A surface O atom (bonded to Si, and to Si of the adsorbate; level with the adsorbate-free surface's top heavy atom) beside the adsorbed product of the step O-H* + SiMe3(NMe2) → O-SiMe3* + HNMe2 on fully OH-functionalized Si(111), one OH per top-layer atom (at a coverage of 0.87/nm²) was studied in r2SCAN on r2SCAN+rVV10 geometries (remark: an idealized termination; the product may have lower forms), where its O Bader charge (ground state) equals -1.65 e and its atoms-in-molecules (AIM) charge on O with the core vacancy present and its charge counted equals -0.95 e.
An O atom (in C2H2F3O2; bonded to C, and to 3 Ru of the surface) of reacted CF3COOH (turned into C2H2F3O2 (with H from the slab, on Ru)) on Ru(0001) with 1 ML of H in fcc sites (at a coverage of 0.99/nm²) was studied in r2SCAN on r2SCAN+rVV10 geometries (remark: other products may be lower), where its O Bader charge (ground state) equals -1.08 e, its atoms-in-molecules (AIM) charge on O with the core vacancy present and its charge counted equals -0.71 e and its adsorbate's uptake of Bader electrons in response to core ionisation (overstates the charge transfer) equals 0.52.
An O atom (in C3H6O; bonded to C, and to Si of the surface) of reacted acetone (inserted into a surface Si-O bond) on dried a-SiO2 with strained, exposed Si atoms and 1.4 free OH groups per nm² (at a coverage of 0.69/nm²) was studied in r2SCAN on r2SCAN+rVV10 geometries (remark: one small patch, and a learned potential made the glass; the surface is metastable, as it has a lower form; other products may be lower), where its O Bader charge (ground state) equals -1.41 e, its atoms-in-molecules (AIM) charge on O with the core vacancy present and its charge counted equals -0.80 e and its adsorbate's uptake of Bader electrons in response to core ionisation (overstates the charge transfer) equals 0.25.
Interstitial Ta in monoclinic HfO2 in P21/c (charge -1, atom: O with 3 Hf at 2.10 to 2.18 Å and 1 Ta at 2.20 Å, 2.2 Å from the defect) was studied in r2SCAN, where its net Bader charge on O in the ground state equals -1.32 e and its change in O Bader charge relative to the perfect crystal equals -0.03 e.
S on O's site in wurtzite ZnO in P63mc (charge 0, atom: O with 4 Zn at 1.98 Å, 5.2 Å from the defect) was studied in r2SCAN, where its net Bader charge on O in the ground state equals -1.28 e and its change in O Bader charge relative to the perfect crystal equals -0.01 e.
An O atom (bonded to H and C, and to 2 Mo of the surface) of intact adsorbed iPrOH on bare Mo(110) (coverage 0.89 per nm²) was studied in r2SCAN on r2SCAN+rVV10 geometries, where its O Bader charge (ground state) equals -1.24 e, its atoms-in-molecules (AIM) charge on O with the core vacancy present and its charge counted equals -0.89 e and its adsorbate's uptake of Bader electrons in response to core ionisation (overstates the charge transfer) equals 0.53.
Within r2SCAN on r2SCAN+rVV10 geometries, a surface O atom (bonded to H and 2 Ga; donating an H bond to O; 1.7 Å below the surface's top heavy atom; one of 8 alike) of hydroxylated (010) surface of β-Ga2O3 with OH densities of 5.8 nm⁻² (terminal) and 5.8 nm⁻² (bridging) is found to have an O Bader charge (ground state) of -1.30 e, an atoms-in-molecules (AIM) charge on O with the core vacancy present and its charge counted of -0.81 e and an initial-state ΔBE(O 1s) range across like atoms (max − min) of 0.20 eV.
A surface O atom (bonded to Al, and to Mo of the adsorbate; 0.6 Å above the adsorbate-free surface's top heavy atom) beside the adsorbed product of the step O-MoF5* + H2O → O-MoF4(OH)* + HF (earlier: MoF6 binds at O-H and loses F as HF) on hydroxylated α-Al2O3 (0001) facet with bridge-bonded OH at a surface concentration of 15.3/nm² (at a coverage of 0.73/nm²) was studied in r2SCAN on r2SCAN+rVV10 geometries (remark: the product may have lower forms; less sure, as electrons probably drifted into a level that the hole pulls down), where its atoms-in-molecules (AIM) charge on O with the core vacancy present and its charge counted equals -0.68 e.